Computed values

[PBEsol on HSE06 geometries] a-HfO2 on a-InGaZn4O7, O vacancy with added N (charge +1; 0.2 Å into the amorphous HfO2 from the interface; nearest its centre are N at 0.0 Å, O at 1.5 Å and Ga at 1.9 Å) in a stack (remark: atoms' shifts narrowly missed their lab check; one small model of the interface): defect-induced initial-state ΔE_B(Hf 4f) for one atom at a distance of 3.5 Å from the defect center = 0.35 eV, defect-induced initial-state ΔE_B(O 1s) for one atom at a distance of 3.5 Å from the defect center = 0.17 eV